Computed values

Within LAK ΔSCF on r2SCAN geometries, the nearest metal to an H on metal at an O vacancy holding one H (charge -1; with two electrons trapped on metals) in Ga-Zn-O in the amorphous phase (Ga:Zn at. ratio 2:1) (remark: not checked against measurements; a learned potential made the glass; some sites may ionize in a larger cell; some sites include a lasting rearrangement of the glass) is found to have a 1σ spread of the Ga 2p core-level binding-energy shift over 20 sites where that atom is Ga of 0.37 eV.
A metal with a share of the trapped electrons at interstitial H (charge -1; with two electrons trapped on metals) in amorphous Ga2O3 was studied in LAK ΔSCF on r2SCAN geometries (remark: not checked against measurements; a learned potential made the glass; some sites may ionize in a larger cell; most sites include a lasting rearrangement of the glass), where its 1σ spread of the Ga 2p core-level binding-energy shift over 60 sites where that atom is Ga equals 0.33 eV.
A metal with a share of the trapped electrons at an O vacancy holding one H (charge -1; with two electrons trapped on metals) in amorphous mixed oxide of indium, gallium and zinc in the atomic proportions 5:1:6 was studied in LAK ΔSCF on r2SCAN geometries (remark: not checked against measurements; a learned potential made the glass; most sites may ionize in a larger cell; most sites are probably less stable than at charge +1), where its 1σ spread of the Ga 2p core-level binding-energy shift over 5 sites where that atom is Ga equals 0.27 eV and its 1σ spread of the Zn 2p core-level binding-energy shift over 11 sites where that atom is Zn equals 0.23 eV.
The nearest metal to an H on metal at an O vacancy holding two H (charge +2) in amorphous mixed oxide of indium, gallium and zinc in the atomic proportions 1:4:1 was studied in r2SCAN ΔSCF (remark: not checked against measurements; a learned potential made the glass; some sites include a lasting rearrangement of the glass), where its 1σ spread of the Ga 2p core-level binding-energy shift over 7 sites where that atom is Ga equals 0.27 eV.
A metal with a share of the trapped electrons at an O vacancy holding one H (charge -1; with two electrons trapped on metals) in amorphous mixed oxide of indium, gallium and zinc in the atomic proportions 2:3:1 was studied in LAK ΔSCF on r2SCAN geometries (remark: not checked against measurements; a learned potential made the glass; some sites may ionize in a larger cell; some sites aren't minima in HSE06; some sites include a lasting rearrangement of the glass; most sites are probably less stable than at charge +1), where its 1σ spread of the Ga 2p core-level binding-energy shift over 24 sites where that atom is Ga equals 0.29 eV and its 1σ spread of the In 3d core-level binding-energy shift over 26 sites where that atom is In equals 0.27 eV.